Calculated properties

With BLYP, we obtain for β-zirconium monosilicide(100) surface (Cmcm) (7.5 Å thick) a work function φ of 3.66 eV. Calculations on CaYSeS(11-20) surface (R3m) (4.0 Å thick) with PBEsol yield a work function φ of 2.61 eV. Calculations on the (110) surface of WRu2Zn (P4/mmm) (6.5 Å film) with vdW-DF3-opt1 yield a work function φ of 5.09 eV. With r2SCAN, we obtain for a slab cut parallel to the (101) plane of Pd4Ag3 (~8 Å thick ({771} of the parent cubic lattice), outermost Ag replaced by Au) a work function φ of 4.80 eV. With PBEsol, we obtain for a slab cut parallel to the (100) plane of Au2InSn (film thickness ca. 8 Å, Miller–Bravais indices {11-20} in the hexagonal parent, Ag substitution at the outermost In positions) a work function φ of 4.49 eV. Calculations on Fe2CoPt2Ni(110) surface (P4mm) (5.6 Å thick) with HSE06 yield a work function φ of 4.71 eV. With r2SCAN+D3(BJ), we obtain for the (110) surface of AgSn (I4/m) (15.0 Å film) a work function φ of 4.29 eV. With r2SCAN+SOC, we obtain for the (110) surface of BaIr8P4 (I4/m) (22.0 Å film) a work function φ of 5.18 eV.